{"formula": "a-HfO2 slab with 6.7 surface OH per nm²", "case": "HfCl4 adsorbed on a full inhibitor layer of (dimethylamino)trimethylsilane (bound by SiMe3(NMe2) + H* → SiC3H9* + C2H7N; 2.5 per nm²), A = 1.19 nm² per cell", "xc": "transition-state theory on rev-vdW-DF2//r²SCAN+rVV10", "remark": "not checked against measurements; one patch of a glass that a learned potential made; with estimated vibrations", "Arrhenius activation energy of molecular desorption at 250 °C [eV]": 0.79, "lg(k_des/s⁻¹), molecular desorption, T = 150 °C": 9.5, "lg(k_des/s⁻¹), molecular desorption, T = 250 °C": 11.3, "lg(k_des/s⁻¹), molecular desorption, T = 350 °C": 12.5}
{"formula": "Ti at the Rh Σ3 (112)[1-10] symmetric tilt GB (fcc)", "case": "one impurity atom per 0.71 nm²", "xc": "r2SCAN", "remark": "only its sign was checked against measurements", "Δ(2γ_int) per solute atom in the Rice-Wang model, solute at its most stable site on either fracture surface (negative = embrittling) [eV]": -0.36, "solute-induced change in work of separation, with the solute at its most stable site on either fracture surface [J/m2]": -0.08}
{"formula": "gaseous Nb(OEt)5", "case": "name: pentaethoxoniobium", "xc": "ωB97M-V//ωB97X-D3(BJ)", "energy of the relaxed cation relative to the cation at the neutral geometry [eV]": -1.42}
{"formula": "dititanium nitride", "sg": "#136", "case": "vacancy-assisted Ag migration, on the Ti sublattice, in a pair with one Ti vacancy", "xc": "PBEsol on r²SCAN geometries", "remark": "not checked against measurements; activation energies built on it missed their lab check", "migration energy along [001] [eV]": 2.49, "upper bound on the migration barrier for three-dimensional diffusion [eV]": 2.62, "highest saddle-point energy for solute jumps, relative to the most stable solute–vacancy pair [eV]": 0.71}
{"formula": "Ru(CO)5/O3 process for Ru, Ru(CO)5(g) + 5 O3(g) → Ru(s) + 5 CO2(g) + 5 O2(g)", "xc": "r²SCAN+rVV10//rev-vdW-DF2", "remark": "this method missed its lab check, putting depositions too far uphill", "ΔE_elec of reaction [eV]": -21.55, "Gibbs free energy of reaction at 200 °C and 1 bar partial pressure of each gas [eV]": -23.66, "Gibbs free energy of reaction at 300 °C and 1 bar partial pressure of each gas [eV]": -24.13, "Gibbs free energy of reaction at 400 °C and 1 bar partial pressure of each gas [eV]": -24.58}
{"formula": "Ta((CH3)3CN)(N(CH3)2)2(NH) adsorbed on N-terminated ε-TaN(10-11)", "xc": "r²SCAN+rVV10//rev-vdW-DF2", "remark": "the same calculation in rev-vdW-DF2 missed its lab check", "formation energy ΔEf with respect to solid tantalum and gaseous CH4, NH3 and H2 [eV]": 1.55}
{"formula": "single oxygen vacancy with an added NH unit near the amorphous Al2O3/amorphous In3GaZn2O8 heterointerface", "case": "depth in a-Al2O3 = 0.4 Å, relative to interface 1", "xc": "HSE06", "remark": "one site in one model", "spin-only total magnetic moment of the supercell, charge state 0 [μB]": 0.00}
{"formula": "free-standing 2H-WS2 monolayer with Si at the W site", "xc": "r²SCAN+rVV10", "remark": "such values missed their lab check", "(−/2−) CTL above the VBM [eV]": 1.96, "(−/2−) CTL below the CBM [eV]": 0.01, "vacuum-referenced (-1/-2) charge transition level [eV]": -3.99}
{"formula": "gas-phase dissociative electron attachment e⁻ + Cu(acac)(N2) → Cu(N2) + acac⁻", "case": "acac: acetylacetonato", "xc": "PBE0-D3(BJ)//ωB97X-D3(BJ)", "remark": "not checked against measurements; a ligand is only loosely held, with no true bond", "thermochemical threshold at 0 K [eV]": 1.36}
{"formula": "hydroxylated rutile SnO2(110), with 4.7 terminal OH and 4.7 bridging OH per nm², after adsorbing 4.7 HCl per nm²", "case": "removal of one surface atom as H2O(g), surface area of 1.29 nm² per cell", "xc": "RPBE//r²SCAN+rVV10", "remark": "not checked against measurements; an upper bound; sensitive to the slab's thickness", "minimum removal energy over the sites sampled, any ligands coming from the surface [eV]": 0.49}
{"formula": "Si(100)-(2×1):H with one H per dimer Si atom", "case": "one impact of a neutral 50 eV Ar atom, incident along the normal, on a line that passes 1.92 Å from Si 1.2 Å below the top and 0.14 Å from Si 2.5 Å below the top, slab at 0 K, depths below the host's highest atom, negative above it", "xc": "r²SCAN molecular dynamics", "remark": "the slab is thin for this impact; one trajectory, not a mean", "projectile depth in the 0.8 fs snapshot [Å]": -2.72, "projectile depth in the 5 fs snapshot [Å]": -2.07, "projectile depth in the 9.2 fs snapshot [Å]": -1.42, "projectile depth in the 13.4 fs snapshot [Å]": -0.77, "projectile depth in the 17.7 fs snapshot [Å]": -0.12, "projectile depth in the 22.1 fs snapshot [Å]": 0.53}
{"formula": "Mo(110), with half a layer of O in threefold hollows (2×1)", "case": "O atom (in CH3O3S; bonded to S; accepting an H bond from O) of reacted MeSO3H (split into CH3O3S (on Mo) and H (on O)), coverage 0.89 per nm²", "xc": "PBEsol ΔSCF on r²SCAN+rVV10 geometries", "remark": "its lab check passed, but had no case like this; other products may be lower", "O 1s core-electron binding energy (CEBE) from EF on a scale anchored to one measured line [eV]": 532.50}